DFT results

| Crystal | Space group | Case | Theory | Result |
|---|---|---|---|---|
| lanthanum oxyselenide | I4/mmm | -0.5% biaxial strain in the (001) plane | PBEsol | min. optical phonon freq. at Γ (imag. as negative) 79.39 cm⁻¹; average κL at 300 K 9.927 W m-1 K-1; basal-plane (⊥ c) lattice thermal conductivity at T = 300 K 12.34 W m-1 K-1; lattice contribution to the c-axis thermal conductivity at 300 K 5.103 W m-1 K-1; orientation-averaged phonon thermal conductivity at 300 K for isotopically pure material 10.12 W m-1 K-1 |
| SrCaHf2N4 | P4mm | - | r²SCAN | min. optical phonon freq. at Γ (imag. as negative) -60.27 cm⁻¹ |
| Pd₄Al₃ intermetallic | Immm | - | r²SCAN | min. optical phonon freq. at Γ (imag. as negative) 51.52 cm⁻¹ |
| MgH₄O₂Cl₂ | C2/m | - | r²SCAN+D3(BJ) | min. optical phonon freq. at Γ (imag. as negative) 36.00 cm⁻¹; relative permittivity εr (electronic contribution, averaged over directions) 2.514; directionally averaged long-wavelength refractive index 1.586 |